At the HSE06 hybrid DFT level, N on O's site next to Na on Mg's site in MgO (space group Fm-3m) (charge +1, spin 1/2, about Cs symmetry, nucleus: Mg with 6 O at 2.04 to 2.26 Å, 3.01 Å from the atom with the most spin, mean of 2 alike) (remark: this charge is never the stable one; the isotropic part lacks core polarization) shows a principal ²⁵Mg hyperfine value (smallest in size) of -1.40 MHz, a principal ²⁵Mg hyperfine value (middle in size) of -1.46 MHz and a principal ²⁵Mg hyperfine value (largest in size) of -2.39 MHz.